First-principles data

formula & symmetry & system & theory & remark & result \\
\hline
InPSZn & #160 & Zn-site vanadium, growth conditions most conducive to defect formation & r2SCAN with HSE06 band edges & - & formation energy with Fermi level in mid gap 1.10 eV \\
N₂SrV & #14 & (110) facet, half a plane of V₂N₄ termination above SrV, from the bulk band edges & r2SCAN & - & electron affinity 2.80 eV \\
LiN₃Si₂ & #36 & Si-site P, growth conditions most conducive to defect formation & r2SCAN with HSE06 band edges & further charges may be stable & formation energy with Fermi level in mid gap 1.12 eV \\
tetragonal OSn & - & Znᵢ migration, doubly positive & r2SCAN & - & migration barrier (within the (0 0 1) plane) 0.65 eV; upper bound on the migration barrier (in all three dimensions) 1.34 eV \\
CeF₂O₆P₂ & #164 & - & r2SCAN+rVV10 & - & exfoliation energy 17.3 meV/Å²; exfoliation energy 45 meV/atom; layer ionisation energy 8.31 eV; layer electron affinity 6.61 eV; layer thickness between outermost nuclei 6.42 Å \\
CaMoO₆Sr₂ & #59 & (100) facet, O termination above O, from the bulk band edges & HSE06 & - & ionization potential 6.82 eV \\
titanite (CaO₅SiTi) & #15 & O-site N, 8f site, fractional coordinates 0.1, 0.21, 0.62 & r2SCAN with HSE06 band edges & further charges may be stable & emission width at 300 K (electron capture at charge 0) 0.81 eV \\
shcherbinaite (O₅V₂) & - & H in an interstitial position & r2SCAN+rVV10 with HSE06 band edges & - & transition level above valence band (+1/0) 2.46 eV; transition level below conduction band (+1/0) 0.80 eV \\
CsOH·3H2O & P21/c & (100) surface, ending in 2 H over OH, from the bulk band edges & HSE06 & - & ionization potential 6.63 eV \\
Ca₄GeN₄ & #14 & vacancy on the Ge sublattice & r2SCAN with HSE06 band edges & - & transition level above valence band (+4/+3) 0.60 eV; transition level below conduction band (+4/+3) 1.85 eV; transition level above valence band (+3/+2) 0.89 eV; transition level below conduction band (+3/+2) 1.57 eV; transition level above valence band (+2/+1) 1.48 eV; transition level below conduction band (+2/+1) 0.97 eV \\
Bi₂Ge₃O₉ & #176 & O-site Cl, Wyckoff position 6h (0.07, 0.8, 0.25) & r2SCAN with HSE06 band edges & - & unpaired electrons (charge +1) 0.00; unpaired electrons (charge 0) 1; unpaired electrons (charge -1) 0.00 \\
icosahedral boron arsenide (AsB₆) & - & (0001) facet, 3 B termination above As & r2SCAN & - & surface energy 2.69 J/m² \\
tetragonal perovskite HfO₃Sr & - & Sr-site La, growth conditions most conducive to defect formation & r2SCAN with HSE06 band edges & further charges may be stable; The perfect crystal gains by a distortion that a defect or a carrier set off in another calculation, so it is probably unstable at 0 K, and these numbers are for the undistorted form & formation energy with Fermi level at valence band top (charge +1) -4.48 eV \\
BaIr₂Si₉ & #15 & (010) facet, half a plane of Si termination above Ba & r2SCAN & - & tensile surface stress averaged over directions 0.8 N/m \\
Ga₂MgO₈V₃ & #12 & (100) facet, MgVO₄ termination above Ga, from the bulk band edges & HSE06 & - & electron affinity 4.07 eV \\
2H-MoS₂ & #194 & S-site C & HSE06 & - & net spin moment (charge 0) 0 μB; net spin moment (charge -1) 1 μB; net spin moment (charge -2) 0 μB \\